Simulation summary

Q: What does r²SCAN give for GaAuCuMg (No. 216)?
A: The R(450 nm) is 72 %, the R(550 nm) is 65 %, the R(633 nm) is 60 % and the R(650 nm) is 58 %.

Task: estimate the r²SCAN result for YPt2Si (Pnma).
Answer: Pt–Si nearest-neighbor distance 2.47 Å and Y–Si nearest-neighbor distance 2.96 Å

Q: What does HSE give for Li2PbF6 (P-31m)?
A: The calculated minimum direct band gap is 5.46 eV, the calculated band gap with SOC is 5.39 eV and the calculated lowest direct energy gap with spin–orbit effects is 5.48 eV.

Task: estimate the r2SCAN+U result for Rb4NpI7 (C2/m).
Answer: centroid of the occupied I 5p PDOS (E_VBM = 0) -1.30 eV

Task: estimate the HSE result for tetragonal SrCrO3 (P4/mmm).
Answer: calculated electronic band gap 0.16 eV

Task: estimate the r²SCAN result for Sn₃GaSr₂ (No. 8).
Answer: (ρλ)_max (worst transport axis) 133 ×10⁻¹⁶ Ω m²

Q: What does r²SCAN give for Ga₄PdY (No. 63) (remark: metallic, and in good metals electrons carry most of the heat)?
A: The ratio of bulk modulus to shear modulus is 2.17, the longitudinal elastic wave velocity (v_l) is 4.58 km/s, the shear-wave speed c_s is 2.45 km/s, the average acoustic velocity is 2.73 km/s, the θ_Debye is 310 K and the lower limit of lattice thermal conductivity is 0.77 W m⁻¹ K⁻¹.

Q: What does r²SCAN give for Pt₃Tm (No. 221)?
A: The Tm 5d PDOS at E_F (states/eV/Tm atom) is 0.24 and the Pt 5d PDOS at E_F (states/eV/Pt atom) is 0.77.

Q: What does r2SCAN+rVV10 give for Cu₈K₄Te₁₁ (No. 12)?
A: The ⟨V_Bader⟩(K) is 21.5 Å^3, the ⟨V_Bader⟩(Cu) is 15.2 Å^3 and the ⟨V_Bader⟩(Te) is 36.8 Å^3.

Task: estimate the r2SCAN shifted to the HSE06 gap result for CsAg(BF4)2 (R-3).
Answer: refractive index n (λ → ∞) 1.40, high-frequency dielectric constant 1.96, n at 589 nm 1.40, long-wavelength birefringence 0.002, 589 nm birefringence 0.002 and Abbe number 110

Task: estimate the r²SCAN result for Sr2PdGa3 (Pmm2).
Answer: absorption cross section per unit volume of a small sphere in water from 400 to 700 nm 28 μm²/μm³ and absorption cross section per unit volume of a small sphere in water from 700 to 1350 nm 7.1 μm²/μm³

Q: What does HSE give for FeEuTeO₆ (No. 163)?
A: The calculated electronic band gap is 2.46 eV.

Q: What does r²SCAN give for Tl2AgScF6 (I4/m)?
A: The heat of formation is -2.73 eV per atom.

Q: What does r²SCAN give for NpRb₂F₇ (No. 15)?
A: The heat of formation is -3.46 eV per atom.

Q: What does r²SCAN give for Al₇GaBa₂ (No. 115)?
A: The (ρλ)_max (worst transport axis) is 80.5 ×10⁻¹⁶ Ω m².

Q: What does r²SCAN give for Pd₄Ni₃ (No. 12)?
A: The saturation magnetic polarisation J_s is 0.49 T and the electron spin polarisation at ε_F is -73 %.